First-principles data

1. Hf₂SnS₃Se₃, tellurium incorporated on the selenium sublattice (site 3 of 3) in a sheet, 1 out of 9: SCAN CBM depth below vacuum 5.50 eV